Simulation summary

Q: What does LAK on r2SCAN geometries give for SiGe (F-43m) with V on 6.25% of the Si sites (1.5×10²¹ cm⁻³) (ordered alloy, periodic array of neutral dopants, at the undoped r2SCAN lattice, no spin-orbit coupling) (remark: not checked against measurements)?
A: The calculated energy gap of the pure host crystal is 1.112 eV.

Q: What does r²SCAN give for Ti-doped InGaZnO$_{4}$ (R3m, 4% of In sites, 4.9×10²⁰ cm⁻³) (Ga and Zn ordered into separate layers, periodic impurities in the neutral charge state, lattice vectors from r2SCAN before doping, SOC off) (remark: not checked against measurements)?
A: The calculated energy gap of the pure host crystal is 1.749 eV.

Q: What does TASK on r2SCAN geometries give for MgZnO$_{2}$ in space group Pmc2₁ with 3.12% W substitution on the Mg sublattice, 6.6×10²⁰ cm⁻³ (ordered alloy, charge-neutral dopants repeated periodically, cell at the pristine-host r2SCAN lattice, dopant site symmetry m (Cs), spin-orbit omitted) (remark: not checked against measurements)?
A: The calculated energy gap of the pure host crystal is 3.782 eV.

Task: estimate the TASK on r2SCAN geometries result for crystalline germanium (Fd-3m) doped to 1.4×10²¹ cm⁻³ with substitutional beryllium (3.12 atomic percent) (neutral dopants on a regular lattice, r2SCAN cell of the dopant-free crystal, SOC off, L valley used for the CBM) (remark: not checked against measurements; the band edge that is followed isn't the host's outermost in this method).
Answer: calculated energy gap of the pure host crystal 0.785 eV

Q: What does HSE06 on r2SCAN geometries give for silicon (space group Fd-3m) substitutionally doped with selenium to 7.7×10²⁰ atoms/cm³ (1.56 atomic percent) (periodic dopants in charge state q = 0, undoped lattice parameters from r2SCAN, w/o SOC) (remark: not checked against measurements)?
A: The calculated energy gap of the pure host crystal is 1.142 eV.

Task: estimate the HSE06 on r2SCAN geometries result for Te-doped AlN (P63mc, 6.25% of N sites substituted, 3.0×10²¹ cm⁻³) (periodic dopants in charge state q = 0, undoped lattice parameters from r2SCAN, w/o SOC) (remark: not checked against measurements).
Answer: calculated energy gap of the pure host crystal 5.584 eV

Q: What does LAK on r2SCAN geometries give for crystalline germanium (Fd-3m) doped to 1.4×10²¹ cm⁻³ with substitutional cadmium (3.12 atomic percent) (neutral dopants on a regular lattice, r2SCAN cell of the dopant-free crystal, SOC off, L valley used for the CBM) (remark: not checked against measurements)?
A: The calculated energy gap of the pure host crystal is 0.754 eV.

Q: What does LAK on r2SCAN geometries give for InAlP2 (P-4m2) with Sn on 3.12% of the In sites (3.4×10²⁰ cm⁻³) (ordered alloy, periodic array of neutral dopants, at the undoped r2SCAN lattice, no spin-orbit coupling) (remark: not checked against measurements)?
A: The calculated energy gap of the pure host crystal is 2.322 eV.

Q: What does TASK on r2SCAN geometries give for InP (F-43m) with Sn on 6.25% of the P sites (1.2×10²¹ cm⁻³) (periodic array of neutral dopants, at the undoped r2SCAN+rVV10 lattice, no spin-orbit coupling) (remark: not checked against measurements)?
A: The calculated energy gap of the pure host crystal is 1.814 eV.

Q: What does LAK on r2SCAN geometries give for W-doped MgZnO$_{2}$ (Pmc2₁), 6.25% W_Zn, 1.3×10²¹ cm⁻³ (ordered alloy, periodic array of neutral dopants, at the undoped r2SCAN lattice, site symmetry 1, no spin-orbit coupling) (remark: not checked against measurements)?
A: The calculated energy gap of the pure host crystal is 2.852 eV.

Task: estimate the HSE06 on r2SCAN geometries result for AlN (P63mc) with Te on 2.78% of the N sites (1.3×10²¹ cm⁻³) (periodic array of neutral dopants, at the undoped r2SCAN lattice, site symmetry m, no spin-orbit coupling) (remark: not checked against measurements).
Answer: calculated energy gap of the pure host crystal 5.582 eV and calculated gap between occupied and unoccupied bands of the doped supercell at the sampled k-points 1.427 eV

Q: What does TASK on r2SCAN geometries give for Si (Fd-3m) with Pb on 0.781% of the Si sites (3.9×10²⁰ cm⁻³) (periodic array of neutral dopants, at the undoped r2SCAN lattice, no spin-orbit coupling) (remark: not checked against measurements)?
A: The calculated energy gap of the pure host crystal is 1.024 eV and the calculated gap between occupied and unoccupied bands of the doped supercell at the sampled k-points is 0.979 eV.

Task: estimate the LAK on r2SCAN geometries result for MgZnO2 (Pmc21) with Mo on 12.5% of the Mg sites (2.6×10²¹ cm⁻³) (ordered alloy, periodic array of neutral dopants, at the undoped r2SCAN lattice, site symmetry 1, no spin-orbit coupling) (remark: not checked against measurements).
Answer: calculated energy gap of the pure host crystal 2.852 eV

Task: estimate the TASK on r2SCAN geometries result for 3C-SiC (F-43m) with Pb on 6.25% of the C sites (3.0×10²¹ cm⁻³) (periodic array of neutral dopants, at the undoped r2SCAN lattice, no spin-orbit coupling) (remark: not checked against measurements).
Answer: calculated energy gap of the pure host crystal 1.990 eV

Q: What does r²SCAN give for P-4m2 Si$_{3}$Ge with 3.8×10²⁰ Bi atoms/cm³ occupying 1.04% of the Si positions (ordered alloy, neutral dopants (periodic supercell), site neighbored by 2 Si and 2 Ge, pristine r2SCAN lattice, site symmetry mm2, spin-orbit coupling excluded) (remark: not checked against measurements)?
A: The calculated energy gap of the pure host crystal is 0.553 eV.

Task: estimate the HSE06 on r2SCAN geometries result for V-doped ZnO (P63mc, 6.25% of Zn sites substituted, 2.6×10²¹ cm⁻³) (periodic dopants in charge state q = 0, undoped lattice parameters from r2SCAN, w/o SOC) (remark: not checked against measurements).
Answer: calculated energy gap of the pure host crystal 2.514 eV

Q: What does r²SCAN give for P-4m2 Si$_{3}$Ge with 7.5×10²⁰ Zn atoms/cm³ occupying 2.08% of the Si positions (ordered alloy, neutral dopants (periodic supercell), site neighbored by 2 Si and 2 Ge, pristine r2SCAN lattice, site symmetry mm2, spin-orbit coupling excluded) (remark: not checked against measurements)?
A: The calculated energy gap of the pure host crystal is 0.553 eV.

Q: What does LAK on r2SCAN geometries give for cubic BN (F-43m) with Cd on 6.25% of the B sites (5.3×10²¹ cm⁻³) (periodic array of neutral dopants, at the undoped r2SCAN lattice, no spin-orbit coupling) (remark: not checked against measurements)?
A: The calculated energy gap of the pure host crystal is 5.528 eV.